Formula; Space group; Case; Method; Remark; Result; lab value
simple cubic Ge; Pm-3m; (111) surface, 6.2 Å film; PBE; doubtful: it includes the strain energy of another functional's geometry; surface energy per unit area 0.83 J/m2; Ge (Fd-3m): surface energy = 1.06 J/m² ((111) face, specific surface energy of cleavage plane, near liquid nitrogen temperature)
NbZrHfN₃(010) surface; Imm2; 6.7-Å-thick slab; PBEsol; -; workfunction 2.44 eV; -